Compound & Case & Method & Remark & Result \\
\hline
H-terminated Si(111) (initially one H per surface Si) with 7.8 H atoms per nm² replaced by Cl & recoil ejection of SiCl from the surface, 1.15 nm² cell, 0 K, one simulation of a 8.435 eV kick along the outward normal to the whole SiCl unit, which is anchored by 3 Si-Si bonds and whose Si sits 2.06 Å below the top atom & r²SCAN molecular dynamics & - & maximum substrate atom displacement at the moment of SiCl escape 0.15 Å \\
α-quartz SiO2(0001) with 9.7 geminal silanols per nm², then modified (OH replaced by F: 6.3 per nm²) & recoil ejection of SiF2 from the surface, 17.77 eV center-of-mass recoil of SiF$_{2}$ along the outward normal, with its Si atom 1.28 Å below the highest atom and 2 Si-O bonds to the substrate, cell area 1.44 nm², T = 0 K, one trajectory & r²SCAN molecular dynamics & may be off, as the trajectory didn't conserve energy well & maximum substrate atom displacement at the moment of SiF$_{2}$O escape 1.64 Å \\
clean W(110) surface after addition of 4.7 Cl/nm² & recoil ejection of WCl from the surface, kick along the outward normal to the group WCl as a whole with ligands that it shared with its neighbours, which has 10 W-W, 1 W-Cl and 2 Cl-W bonds to the surface and whose W lies 1.83 Å below the highest atom, 0.85 nm² cell at 0 K, one trajectory after a recoil of 13.84 eV & r²SCAN molecular dynamics & - & maximum substrate atom displacement at the moment of WCl escape 1.08 Å \\
rearranged configuration of F- and NH-bearing amorphous Si$_{3}$N$_{4}$ & recoil ejection of SiF from the surface, 16.52 eV center-of-mass recoil of SiF along the outward normal, with its Si atom 1.49 Å below the highest atom and 3 Si-N bonds to the substrate, cell area 1.16 nm², T = 0 K, one trajectory & r²SCAN molecular dynamics & a learned potential made the glass & maximum substrate atom displacement at the moment of SiF escape 0.77 Å \\
aminated monoclinic HfO2(001), with 3.8 bridging NH2 and 3.8 bridging OH per nm² & recoil ejection of OH from the surface, 8.422 eV center-of-mass recoil of OH along the outward normal, with its O atom 1.69 Å below the highest atom and 2 O-Hf bonds to the substrate, cell area 1.06 nm², T = 0 K, one trajectory & r²SCAN molecular dynamics & - & maximum substrate atom displacement at the moment of OH escape 0.93 Å \\